Relaxed structures from a DFT study of randomly placed Cu atoms on W sites in W (Im-3m); 12.0 per 100 lattice sites

They can include metastable forms, forms that only their symmetry keeps from distorting, and reference structures, such as a clean host or a free molecule. Many lattices were held, and may come from another functional. Learned potentials proposed many of the starting structures, and made any amorphous part.

A periodic cell (24 Cu and 176 W atoms), relaxed in PBEsol with the lattice free:
200
Lattice="-3.1048 -6.2321 -12.5039 3.1086 -12.4594 6.2488 -14.0017 -1.5562 4.6956" pbc="T T T"
W -4.652 -7.78 -10.985
W -3.088 -9.354 -9.375
W -6.207 -9.343 -9.376
W -6.216 -6.221 -9.386
W -3.098 -6.225 -9.353
Cu -1.461 -14.011 -7.782
W -7.767 -10.906 -7.798
W -4.656 -10.938 -7.808
W -1.56 -10.914 -7.828
W -14.024 -7.792 -7.811
W -10.91 -7.807 -7.813
W -7.767 -7.785 -7.822
W -4.615 -7.805 -7.826
W -4.658 -4.672 -7.81
W -3.088 -15.537 -6.272
W -9.373 -12.471 -6.289
W -6.234 -12.458 -6.262
W -3.083 -12.486 -6.268
Cu -9.355 -9.386 -6.291
W -6.253 -9.347 -6.251
W -12.494 -6.257 -6.261
W -9.348 -6.276 -6.253
W -6.278 -15.576 -6.239
Cu -12.459 -12.462 -6.183
W -12.403 -9.401 -6.244
W -15.55 -9.315 -6.213
W -3.092 -9.347 -6.249
W -6.213 -6.233 -6.249
W -3.084 -6.213 -6.203
W -7.851 -17.124 -4.706
W -4.669 -17.124 -4.696
W -1.501 -17.128 -4.696
W -13.985 -14.042 -4.662
W -10.857 -14.037 -4.681
W -7.806 -14.03 -4.684
W -4.668 -14.015 -4.726
W -1.536 -14.012 -4.747
W -14.001 -10.886 -4.664
W -10.88 -10.912 -4.671
W -7.773 -10.913 -4.677
W -4.643 -10.91 -4.687
W -1.522 -10.942 -4.72
W -13.986 -7.801 -4.664
W -10.893 -7.804 -4.687
W -7.781 -7.793 -4.681
W -4.652 -7.787 -4.703
W -1.495 -7.831 -4.728
W -7.767 -4.675 -4.691
W -4.649 -4.676 -4.683
W -1.543 -4.696 -4.696
W -9.394 -18.663 -3.164
W -12.401 -15.652 -3.152
W -12.445 -12.488 -3.202
W -15.562 -6.247 -3.156
W -6.251 -18.7 -3.144
Cu -9.355 -15.568 -3.057
W -6.28 -15.58 -3.118
W -3.111 -15.567 -3.143
W 0.002 -15.531 -3.116
W -9.334 -12.5 -3.134
W -6.203 -12.466 -3.126
Cu 0.024 -12.483 -3.133
W -3.05 -12.448 -3.12
W -12.471 -9.361 -3.094
Cu -15.504 -9.298 -3.058
W -9.34 -9.348 -3.147
W -6.21 -9.339 -3.119
W -3.078 -9.304 -3.134
Cu -3.087 -6.278 -3.139
W -12.456 -6.249 -3.123
W -9.323 -6.199 -3.114
W -6.175 -6.217 -3.106
W -3.119 -3.16 -3.121
W -6.255 -3.083 -3.118
W -13.971 -20.219 -1.559
W -7.798 -17.154 -1.563
W -13.969 -17.133 -1.556
W -4.676 -17.128 -1.574
Cu -13.969 -14.061 -1.626
W -10.949 -14.01 -1.552
W -4.66 -14.015 -1.579
W -1.531 -13.994 -1.562
W -13.99 -10.978 -1.571
W -4.646 -10.898 -1.558
W -1.512 -10.903 -1.567
Cu -14.013 -7.812 -1.575
W -10.913 -7.793 -1.563
W -4.637 -7.778 -1.556
W -1.491 -7.789 -1.557
W -14.002 -4.694 -1.552
W -10.9 -4.682 -1.553
W -7.775 -4.68 -1.552
W -4.634 -4.686 -1.552
W -1.534 -4.665 -1.566
Cu -1.554 -1.529 -1.558
W -10.916 -17.162 -1.548
W -7.783 -14.014 -1.549
W -10.914 -10.899 -1.547
W -7.778 -10.896 -1.55
W -7.786 -7.782 -1.549
Cu -12.534 -9.298 -0.076
Cu -12.448 -18.705 0.035
W -12.453 -15.624 -0.008
W -9.346 -15.578 -0.038
W -6.224 -15.584 0.034
W -3.106 -15.564 0
W 0.012 -15.53 0.006
W -9.35 -12.456 0.005
W -6.199 -12.451 0.019
Cu 0.015 -12.45 0.043
W -12.457 -12.445 -0.012
W -3.063 -12.44 0.037
W 0.037 -9.383 0.029
W -9.375 -9.346 -0.005
W -6.227 -9.338 0.021
W -3.084 -9.302 -0.005
W -12.465 -6.275 0
W -9.338 -6.222 0.043
W -6.184 -6.235 0.046
Cu -3.094 -6.248 0.027
W -0.019 -6.248 0.029
W -3.093 -3.156 0.007
W -9.342 -3.078 -0.037
W -6.221 -3.119 0.014
W 0.016 -3.128 -0.003
W -10.954 -7.83 1.542
W -10.896 -17.13 1.573
W -7.779 -17.134 1.555
W -10.952 -14.013 1.564
W -7.8 -14.004 1.561
W -4.674 -14.011 1.56
W -1.557 -14.018 1.574
W 1.549 -14.024 1.617
W -13.971 -10.94 1.575
W -10.916 -10.879 1.587
W -7.788 -10.883 1.578
W -4.66 -10.899 1.584
W -1.556 -10.882 1.569
W -14.033 -7.801 1.554
W -7.791 -7.775 1.59
W -4.655 -7.803 1.571
W -1.531 -7.792 1.618
W -14.005 -4.685 1.577
W -10.919 -4.673 1.563
W -7.786 -4.692 1.582
W -4.668 -4.654 1.56
W -1.534 -4.663 1.578
W -7.798 -1.562 1.576
W -4.67 -1.548 1.56
W -9.309 -15.563 3.116
Cu -6.233 -15.566 3.14
W -12.441 -12.442 3.126
W -9.353 -12.429 3.129
W -0.054 -12.44 3.095
W -3.117 -9.388 3.124
W -9.376 -9.291 3.114
W -12.41 -6.265 3.127
Cu -9.434 -6.249 3.061
Cu -6.173 -6.227 3.108
W -3.145 -6.215 3.076
W -12.496 -3.091 3.132
W -9.361 -3.144 3.112
W -12.44 -15.559 3.15
W -6.196 -12.474 3.171
Cu -3.113 -12.452 3.165
Cu -12.429 -9.355 3.205
W -6.241 -9.299 3.184
W 0.022 -9.32 3.164
W 0.017 -6.253 3.161
W -6.232 -3.164 3.175
W -7.832 -7.698 4.631
W -7.84 -4.741 4.644
W -10.931 -13.988 4.704
W -7.819 -14.011 4.68
W -4.642 -14.035 4.707
W -1.511 -14.018 4.702
Cu -10.898 -10.868 4.688
W -7.821 -10.874 4.678
W -4.695 -10.886 4.709
W -1.538 -10.852 4.706
W 1.609 -10.883 4.684
W -10.894 -7.781 4.723
W -4.615 -7.772 4.688
Cu -1.611 -7.784 4.681
W -10.874 -4.682 4.696
W -9.35 -15.58 6.245
Cu -6.239 -12.498 6.215
W -3.16 -12.459 6.216
W -0.007 -12.453 6.243
W -9.286 -9.259 6.233
Cu -6.247 -9.266 6.157
W -12.422 -12.42 6.278
W -9.273 -12.449 6.288
W -12.438 -9.332 6.261
W -12.384 -6.223 6.264
W -7.725 -10.842 7.749
W -10.909 -14.02 7.799
W -7.787 -14.028 7.814
W -10.854 -10.872 7.772
Cu -9.307 -12.43 9.312

A periodic cell (24 Cu and 176 W atoms), relaxed in PBEsol with the lattice free:
200
Lattice="-0.0006 -6.2323 -12.4772 -12.4844 -6.2348 3.1199 -6.2339 12.4556 -6.2344" pbc="T T T"
Cu -7.809 4.657 -17.144
W -15.592 0.041 -15.598
W -12.518 3.119 -15.609
W -9.372 3.099 -15.563
W -6.208 3.085 -15.58
W -6.249 6.228 -15.548
W -10.912 -1.588 -14.066
W -7.8 4.662 -14.086
W -17.198 -1.555 -14.034
W -14.033 -1.57 -14.042
W -7.798 -1.579 -14.021
W -4.683 -1.566 -14.019
W -7.8 1.541 -14.028
W -17.161 1.553 -14.032
W -14.034 1.554 -14.022
W -10.912 1.553 -14.035
W -4.679 1.557 -14.026
W -10.927 4.703 -14.032
W -4.678 4.667 -14.03
Cu -6.253 -6.263 -12.456
W -15.591 -6.209 -12.473
W -3.176 -6.239 -12.467
W -0.019 -6.237 -12.469
W -6.237 -3.173 -12.465
Cu -15.589 -3.112 -12.474
W -12.505 -3.133 -12.478
W -3.124 -3.125 -12.465
W -15.591 -0.044 -12.473
W -12.474 -0.007 -12.469
W -9.36 0.012 -12.466
W -6.242 -0.028 -12.458
W -3.115 -0.013 -12.475
W -15.591 3.114 -12.505
W -12.446 3.121 -12.476
Cu -9.358 3.131 -12.471
W -6.282 3.137 -12.465
W -9.303 6.175 -12.468
Cu -6.26 6.213 -12.484
W -6.234 9.307 -12.471
W -9.359 -3.134 -12.427
W -10.891 -7.804 -10.962
W -14.039 -7.804 -10.902
W -7.815 -7.8 -10.924
W -4.66 -7.821 -10.913
W -14.037 -4.695 -10.869
W -10.913 -4.684 -10.921
W -7.793 -4.663 -10.879
W -4.663 -4.665 -10.862
W -1.572 -4.688 -10.905
W -14.03 -1.554 -10.87
W -10.916 -1.572 -10.921
W -7.777 -1.606 -10.856
W -4.675 -1.571 -10.873
W -1.569 -1.544 -10.88
W -17.174 1.548 -10.912
W -7.784 1.536 -10.908
W -4.642 1.541 -10.91
W -14.039 1.567 -10.901
W -10.92 1.551 -10.911
W -4.64 4.65 -10.908
W -14.048 4.695 -10.861
W -10.934 4.681 -10.885
W -7.796 4.672 -10.908
W -7.811 7.792 -10.921
W -12.453 -9.346 -9.355
W -12.475 -6.25 -9.354
W -9.368 -6.233 -9.357
W -6.25 -6.216 -9.397
W -3.131 -6.23 -9.36
W -15.613 -3.128 -9.396
W -12.441 -3.123 -9.359
W -15.643 0.014 -9.362
W -15.605 3.131 -9.357
W -9.354 3.099 -9.403
W -6.238 6.224 -9.387
W -12.478 6.299 -9.355
W -6.255 9.348 -9.355
Cu -9.342 -9.336 -9.34
Cu -9.393 -3.134 -9.34
W -3.19 -3.083 -9.304
W -9.37 -0.057 -9.346
W -12.487 0.019 -9.335
W -6.262 -0.045 -9.316
W -3.156 -0.03 -9.337
W -6.234 3.089 -9.342
W -12.482 3.155 -9.343
W -9.354 6.234 -9.333
Cu -6.121 -3.11 -9.232
W -10.926 -7.788 -7.796
W -7.799 -7.777 -7.779
Cu -14.063 -4.701 -7.788
W -10.971 -4.678 -7.8
W -7.772 -4.651 -7.814
Cu -4.675 -4.719 -7.797
W -1.624 -4.613 -7.802
W -7.821 -1.585 -7.798
Cu -1.523 -1.555 -7.787
Cu -14.051 -1.546 -7.811
W -10.956 -1.542 -7.781
W -7.799 1.518 -7.784
W -4.69 1.518 -7.791
W -17.163 1.56 -7.797
W -14.039 1.574 -7.79
W -10.915 1.596 -7.792
W -7.832 4.646 -7.794
W -17.106 4.695 -7.793
Cu -14.072 4.676 -7.809
Cu -10.874 4.696 -7.825
W -4.687 4.658 -7.795
W -10.923 7.764 -7.788
W -7.82 7.767 -7.801
W -4.681 7.788 -7.792
Cu -4.77 -1.5 -7.738
W -6.245 -6.216 -6.257
W -15.589 -3.136 -6.252
W -12.509 -3.121 -6.261
W -9.362 -3.116 -6.263
W -6.258 -3.14 -6.257
W -3.164 -3.09 -6.27
W -3.154 -0.014 -6.255
W -12.441 3.165 -6.25
W -12.427 6.221 -6.266
W -12.495 -9.356 -6.237
W -12.48 -6.235 -6.239
W -9.351 -6.214 -6.248
Cu -6.289 -0.092 -6.215
W -15.596 0.001 -6.238
W -12.456 0.014 -6.231
W -9.322 -0.016 -6.22
W -15.601 3.142 -6.216
W -9.369 3.139 -6.242
W -6.239 3.066 -6.201
W -3.113 3.102 -6.243
Cu -9.431 6.139 -6.236
W -6.278 6.206 -6.249
W -15.585 6.308 -6.232
W -9.376 9.288 -6.235
W -6.243 9.331 -6.228
W -10.958 -7.779 -4.673
W -14.05 -4.721 -4.713
W -4.693 -4.671 -4.74
W -10.932 -4.642 -4.693
W -7.799 -4.604 -4.694
W -14.034 -1.576 -4.714
W -4.681 -1.574 -4.727
W -1.557 -1.55 -4.709
W -7.806 1.523 -4.698
W -4.686 1.52 -4.697
W -14.033 1.557 -4.683
W -10.9 1.595 -4.668
W -1.561 1.557 -4.692
W -17.15 4.679 -4.678
W -14.003 4.683 -4.723
Cu -10.879 4.679 -4.659
W -7.823 4.661 -4.688
W -4.677 4.662 -4.68
W -10.94 7.741 -4.698
W -14.024 7.8 -4.687
W -7.819 7.788 -4.666
W -4.684 7.78 -4.668
Cu -7.758 -1.642 -4.633
W -10.877 -1.549 -4.649
Cu -9.364 -3.083 -3.161
W -12.485 -6.226 -3.117
W -9.37 -6.151 -3.131
W -12.454 -3.125 -3.125
Cu -6.195 -3.099 -3.144
W -3.185 -3.115 -3.137
W -15.601 -0.002 -3.122
W -12.443 -0.026 -3.132
W -9.312 -0.018 -3.119
W -6.234 -0.015 -3.088
W -3.131 -0.007 -3.132
W -15.59 3.127 -3.078
W -12.455 3.109 -3.129
W -9.29 3.092 -3.098
Cu -6.243 3.114 -3.142
W -3.149 3.119 -3.12
W -12.466 6.232 -3.128
W -9.356 6.221 -3.139
W -6.231 6.168 -3.117
W -7.793 -4.664 -1.582
W -10.915 -4.626 -1.581
Cu -10.814 -1.655 -1.587
W -14.008 -1.567 -1.569
W -7.838 -1.616 -1.615
W -4.687 -1.56 -1.572
W -10.906 1.512 -1.554
W -4.687 1.542 -1.561
W -1.557 1.551 -1.552
W -1.572 -1.557 -1.54
W -14.032 1.545 -1.545
W -7.781 1.541 -1.547
W -12.475 -6.217 -0.003
W -12.459 -3.124 -0.009
Cu -9.366 -3.111 -0.007
W -6.281 -3.062 -0.049
W -12.445 -0.035 -0.015
W -9.286 -0.047 -0.018
W -10.908 -4.641 1.571

A periodic cell (24 Cu and 176 W atoms), relaxed in PBEsol with the lattice free:
200
Lattice="-0.0031 12.4669 6.2311 0.0028 6.2402 -12.4755 -15.5992 0.0017 0.0044" pbc="T T T"
Cu -12.51 6.279 -12.411
Cu -14.02 7.78 -10.926
W -10.89 7.809 -10.863
W -4.708 7.815 -10.905
W -1.54 7.797 -10.912
Cu -7.687 7.891 -10.9
W -15.583 6.235 -9.372
W -12.477 6.212 -9.396
W -3.13 6.24 -9.366
W -9.343 6.259 -9.367
W -6.237 6.267 -9.374
W -12.477 9.374 -9.364
W -9.325 9.414 -9.372
W -3.142 9.355 -9.366
W -0.009 9.364 -9.353
Cu -6.218 9.375 -9.288
W -12.433 12.478 -9.302
Cu -9.329 12.494 -9.334
W -14.029 4.673 -7.8
W -10.92 4.678 -7.798
W -7.805 4.68 -7.805
W -4.682 4.682 -7.805
W -1.564 4.681 -7.803
W -13.999 7.803 -7.837
Cu -10.932 7.803 -7.816
W -7.833 7.807 -7.82
W -4.688 7.814 -7.791
W -1.547 7.804 -7.774
W -14.056 10.933 -7.784
W -10.899 10.901 -7.766
W -7.785 10.939 -7.777
Cu -4.675 10.901 -7.82
W -1.606 10.953 -7.799
W -14.038 14.038 -7.773
Cu -7.802 14.009 -7.837
W -4.714 13.994 -7.825
W -10.907 14.059 -7.763
Cu -1.615 14.089 -7.788
W -6.23 9.363 -6.261
W -15.583 12.491 -6.254
W -9.369 12.46 -6.282
W -6.262 12.459 -6.273
W -9.345 15.598 -6.254
Cu -3.138 15.57 -6.333
W -0.05 15.604 -6.291
W -12.532 3.13 -6.226
W -9.351 3.118 -6.226
W -12.481 6.244 -6.25
W -9.358 6.239 -6.245
W -6.234 6.248 -6.247
W -3.125 6.232 -6.228
W -0.006 6.196 -6.242
W -3.128 9.344 -6.246
W -0.008 9.35 -6.238
W -12.489 9.406 -6.238
W -9.35 9.362 -6.246
W -3.111 12.504 -6.23
Cu -12.477 12.563 -6.193
W -12.465 15.575 -6.237
W -6.224 15.602 -6.245
W -15.587 18.703 -6.239
W -3.137 18.691 -6.247
W -14.042 4.685 -4.662
W -10.913 4.678 -4.673
W -7.779 4.679 -4.668
W -4.672 4.656 -4.674
W -1.574 4.706 -4.672
W -14.076 7.818 -4.691
W -10.929 7.814 -4.72
W -7.793 7.8 -4.683
W -4.649 7.797 -4.66
W -7.798 10.929 -4.676
W -4.673 10.925 -4.73
W -1.562 10.888 -4.69
W -14.035 10.975 -4.676
W -10.927 10.962 -4.677
Cu -10.882 13.995 -4.728
W -7.833 14.05 -4.725
W -4.683 14.034 -4.709
W -1.531 14.029 -4.716
Cu -14.07 14.054 -4.727
W -14.056 17.11 -4.684
W -10.921 17.129 -4.672
W -4.681 17.142 -4.724
W -1.577 17.135 -4.717
W -7.798 17.185 -4.69
Cu -1.628 7.75 -4.632
W -0.011 3.101 -3.155
W -12.467 12.52 -3.181
W -12.46 15.546 -3.16
W -3.133 15.586 -3.171
W -12.482 3.112 -3.106
W -9.349 3.114 -3.109
W -6.231 3.104 -3.066
W -3.124 3.13 -3.119
W -12.477 6.243 -3.112
W -9.35 6.242 -3.107
W -6.215 6.232 -3.129
W -0.019 6.231 -3.12
Cu -3.144 6.289 -3.106
W -0.012 9.349 -3.11
W -12.481 9.371 -3.122
W -9.36 9.363 -3.121
W -6.221 9.356 -3.131
W -3.118 9.389 -3.102
W -9.366 12.48 -3.135
W -6.238 12.476 -3.127
W -3.121 12.479 -3.128
W -0.006 12.482 -3.148
W -9.392 15.574 -3.129
W -6.253 15.592 -3.132
W -0.015 15.593 -3.091
W -4.658 1.529 -1.584
W -1.561 1.541 -1.557
W -4.675 4.693 -1.568
W -1.58 4.69 -1.567
W -14.041 7.795 -1.559
W -10.91 7.81 -1.559
Cu -4.617 7.769 -1.607
W -1.549 7.787 -1.591
W -14.039 10.928 -1.567
W -7.798 10.913 -1.553
W -4.681 10.9 -1.57
W -1.581 10.9 -1.56
W -10.927 10.965 -1.56
W -14.006 14.03 -1.602
W -7.837 14.026 -1.574
W -1.566 14.031 -1.584
W -14.043 1.55 -1.524
W -7.779 1.542 -1.528
W -10.918 1.563 -1.529
W -14.045 4.671 -1.541
W -10.911 4.677 -1.543
W -7.792 4.668 -1.546
W -7.76 7.795 -1.547
Cu -10.919 14.041 -1.52
W -4.69 14.027 -1.54
Cu -3.185 9.279 -0.063
W -9.367 0.011 0.001
W -6.232 0.015 0.003
W -12.467 3.083 0.011
W -9.308 3.127 0.021
Cu -6.227 3.1 -0.024
W -3.176 3.111 -0.014
W -0.007 3.107 -0.009
W -12.466 6.225 0.024
W -6.209 6.21 -0.015
W -0.008 6.241 -0.002
W -3.117 6.263 -0.028
W -9.348 9.347 0.002
W -6.194 9.338 -0.009
W -12.497 9.357 0.005
W -0.037 9.361 0.028
W -3.13 12.433 0
W -12.495 12.464 0.012
W -9.356 12.47 0.018
W -6.243 12.468 0.013
W -0.015 12.495 -0.007
W -6.235 15.573 0.007
W -3.088 15.578 -0.019
Cu -0.009 15.58 0.004
W -9.341 6.227 0.061
W -4.685 7.797 1.544
W -10.914 14.023 1.536
W -14.048 4.648 1.573
W -7.749 4.645 1.572
W -10.91 4.672 1.588
W -4.693 4.667 1.582
W -1.572 4.674 1.558
W -14.052 7.777 1.588
W -10.906 7.799 1.588
W -7.785 7.778 1.597
W -1.573 7.775 1.55
W -14.053 10.904 1.571
W -10.919 10.909 1.573
W -7.763 10.898 1.571
W -4.674 10.907 1.573
W -1.571 10.894 1.565
W -14.054 14.022 1.563
W -7.766 14.024 1.572
Cu -4.73 13.975 1.61
W -1.6 14.026 1.552
W -3.111 9.349 3.047
W -6.249 6.209 3.092
W -3.125 6.238 3.101
W -15.595 6.272 3.133
W -9.362 9.332 3.134
W -6.237 9.344 3.104
W -12.525 9.358 3.131
Cu -6.183 12.442 3.133
W -0.001 12.422 3.12
W -9.315 12.458 3.133
W -3.112 12.454 3.115
Cu -0.054 9.298 3.182
W -12.469 12.461 3.166
W -14.055 10.897 4.716
W -10.923 10.913 4.699
W -7.764 10.869 4.683
Cu -4.686 10.893 4.665
W -1.616 10.91 4.666
